r2SCAN ΔSCF on r2SCAN+rVV10 geometries gives a Si atom (bonded to H and 3 N) of intact adsorbed SiH(NMe2)3 on pristine GaAs(110) (coverage 0.74 per nm²) (remark: its lab check passed, but had no case like this) a core-level Si 2p3/2 binding energy (from the vacuum level of the adsorbate-free surface, calibrated to one measured line) of 106.75 eV. PBEsol ΔSCF on r2SCAN+rVV10 geometries gives a Si atom (in C8H21N2Si; bonded to H and 2 N, and to O of the surface) of reacted SiH2(NHtBu)2 (split into C8H21N2Si (on O) and H (on Mo)) on Mo(110), with half a layer of O in threefold hollows (2×1) (coverage 0.55 per nm²) (remark: its lab check passed, but had no case like this; other products may be lower) a core-level Si 2p3/2 binding energy (from the Fermi level, calibrated to one measured line) of 101.64 eV. PBEsol ΔSCF on r2SCAN+rVV10 geometries gives a surface Si atom (bonded to 3 Si, and to C of the adsorbate; 2.0 Å below the adsorbate-free surface's top heavy atom) beside reacted CF2 (turned into CClF2 (with Cl from the slab, on Si)) on Si(111) with a full monolayer of Cl, one bound to each top Si atom (coverage 0.87 per nm²) (remark: other products may be lower) a core-level Si 2p3/2 binding energy (from the vacuum level of the adsorbate-free surface, calibrated to one measured line) of 105.40 eV and a core-level Si 2p3/2 binding-energy shift (relative to the substrate's own line) of 0.26 eV. PBEsol ΔSCF on r2SCAN+rVV10 geometries gives a Si atom (bonded to Ti of the surface) of intact adsorbed SiI4 on bare TiN(100) (coverage 0.86 per nm²) (remark: its lab check passed, but had no case like this; partly dissociated, with a bond stretched by over 18%; at best metastable, as a reacted form is lower) a core-level Si 2p3/2 binding energy (from the Fermi level, calibrated to one measured line) of 99.69 eV. HSE06 ΔSCF on r2SCAN+rVV10 geometries gives a Si atom (in H2ISi; bonded to 2 H and I, and to O of the surface) of reacted SiH2I2 (split into H2ISi (on O and Ti) and I (on Ti)) on clean anatase TiO₂(101) (coverage 0.86 per nm²) (remark: its lab check passed, but had no case like this; other products may be lower) a core-level Si 2p3/2 binding energy (from the vacuum level of the adsorbate-free surface, calibrated to one measured line) of 107.14 eV. RPBE ΔSCF on r2SCAN+rVV10 geometries predicts that a Si atom (in ClSi; bonded to Cl, and to 4 W of the surface) of reacted SiCl2 (split into ClSi (on W) and Cl (on W)) on clean W(110) surface (coverage 0.88 per nm²) (remark: its lab check passed, but had no case like this; other products may be lower) has a core-level Si 2p3/2 binding energy (from the Fermi level, calibrated to one measured line) of 99.34 eV. PBEsol ΔSCF on r2SCAN+rVV10 geometries gives a Si atom (in C4H12NSi; bonded to 2 H and N, and to 3 O of the surface) of the adsorbed product of the step O-H* + SiH2(NEt2)2 → O-SiH2(NEt2)* + HNEt2 on chlorinated α-Al₂O₃ (0001), terminal Cl at 5.1 nm⁻², bridging OH at 5.1 nm⁻² (coverage 0.73 per nm²) (remark: its lab check passed, but had no case like this; the product may have lower forms) a core-level Si 2p3/2 binding energy (from the vacuum level of the adsorbate-free surface, calibrated to one measured line) of 108.29 eV. PBEsol ΔSCF on r2SCAN+rVV10 geometries predicts that a Si atom (bonded to N and 3 C; one of 2 alike) of intact adsorbed SiMe3(NHSiMe3) on clean (100) surface of germanium with p(2×2) ordering of buckled dimers (coverage 0.78 per nm²) (remark: its lab check passed, but had no case like this) has a core-level Si 2p3/2 binding energy (from the vacuum level of the adsorbate-free surface, calibrated to one measured line) of 106.02 eV. PBEsol ΔSCF on r2SCAN+rVV10 geometries predicts that a Si atom (in H7NSi3; bonded to 2 H and N, and to N of the surface; one of 2 alike) of reacted trisilylamine (split into H7NSi3 (on N) and 2 × H (on Ga)) on pristine GaN(101̄0) (coverage 1.01 per nm²) (remark: its lab check passed, but had no case like this; other products may be lower) has a core-level Si 2p3/2 binding energy (from the vacuum level of the adsorbate-free surface, calibrated to one measured line) of 106.47 eV. PBEsol ΔSCF on r2SCAN+rVV10 geometries gives a surface Si atom (bonded to 3 N, and to C of the adsorbate; 0.5 Å above the adsorbate-free surface's top heavy atom; one of 2 alike) beside reacted GaMe3 (split into CH3Ga (on N) and 2 × CH3 (on Si)) on clean (101̄0) surface of β-Si₃N₄ (coverage 0.76 per nm²) (remark: its lab check passed, but had no case like this; other products may be lower) a core-level Si 2p3/2 binding energy (from the vacuum level of the adsorbate-free surface, calibrated to one measured line) of 107.39 eV and a core-level Si 2p3/2 binding-energy shift (relative to the substrate's own line) of 0.12 eV. HSE06 ΔSCF on r2SCAN+rVV10 geometries predicts that a Si atom (in Cl3Si; bonded to 3 Cl, and to N of the surface) of the adsorbed product of the step Si2Cl6 → SiCl3* + SiCl3* (SiCl3 = trichlorosilyl) on pristine AlN(101̄0) (coverage 1.08 per nm²) (remark: its lab check passed, but had no case like this; the product may have lower forms) has a core-level Si 2p3/2 binding energy (from the vacuum level of the adsorbate-free surface, calibrated to one measured line) of 108.41 eV.